Simulation summary

At the r2SCAN molecular dynamics level, the recoil ejection of Ti from the surface of bare C54-TiSi2(001) (single MD trajectory, 7.239 eV outward normal recoil of Ti (2 Ti-Ti, 8 Ti-Si surface bonds, depth 0.07 Å below the top atom), cell area 1.57 nm², 0 K) shows a vertical rise Δz of Ti at 9.79 fs of 0.52 Å, a vertical rise Δz of Ti at 20.92 fs of 1.05 Å, a vertical rise Δz of Ti at 33.46 fs of 1.59 Å, a vertical rise Δz of Ti at 45.49 fs of 2.03 Å, a vertical rise Δz of Ti at 62.5 fs of 2.56 Å and a vertical rise Δz of Ti at 79.49 fs of 3.00 Å.